First-principles data

[r2SCAN+rVV10] Y₅BiTe₄ (space group Immm, no. 71): Y 4d partial density of states at the Fermi level per eV per Y atom = 0.86, Bi 6s partial density of states at the Fermi level per eV per Bi atom = 0.008, Bi 6p partial density of states at the Fermi level per eV per Bi atom = 0.11, Te 5s partial density of states at the Fermi level per eV per Te atom = 0.008, Te 5p partial density of states at the Fermi level per eV per Te atom = 0.078
[r²SCAN] RuIr₂Ga₃ (space group Cmmm, no. 65): Ru 4d partial density of states at the Fermi level per eV per Ru atom = 0.31, Ir 5d partial density of states at the Fermi level per eV per Ir atom = 0.21, Ga 4s partial density of states at the Fermi level per eV per Ga atom = 0.018, Ga 4p partial density of states at the Fermi level per eV per Ga atom = 0.077
[r²SCAN] Y₃Mg₂Ir₂PdZn (space group Amm2, no. 38): Y 4d partial density of states at the Fermi level per eV per Y atom = 0.93, Ir 5d partial density of states at the Fermi level per eV per Ir atom = 0.42, Pd 4d partial density of states at the Fermi level per eV per Pd atom = 0.12, Zn 3d partial density of states at the Fermi level per eV per Zn atom = 0.010
[r²SCAN] La₃RhPt₈ (space group R3̄m, no. 166): La 5d partial density of states at the Fermi level per eV per La atom = 0.48, La 4f partial density of states at the Fermi level per eV per La atom = 0.073, Rh 4d partial density of states at the Fermi level per eV per Rh atom = 0.96, Pt 5d partial density of states at the Fermi level per eV per Pt atom = 0.56